{"compound": "ScHf2P2", "space_group": "P4/mbm", "method": "r2SCAN meta-GGA", "single-crystal elastic constant C11 [GPa]": 245, "single-crystal elastic constant C12 [GPa]": 72.5, "single-crystal elastic constant C13 [GPa]": 83.2, "single-crystal elastic constant C33 [GPa]": 274, "single-crystal elastic constant C44 [GPa]": 110, "single-crystal elastic constant C66 [GPa]": 88.9}
{"compound": "Al1 Zn1", "space_group": "P4/nmm, tetragonal", "method": "r2SCAN meta-GGA", "Zn-site V_zz [×10²¹ V/m²]": -0.95, "Zn-site field-gradient asymmetry parameter": 0.00, "Zn quadrupolar coupling constant C_Q (absolute value) [MHz]": 2.81, "highest Zn NQR frequency [MHz]": 0.844, "Al-site V_zz [×10²¹ V/m²]": 0.42, "Al-site field-gradient asymmetry parameter": 0.00}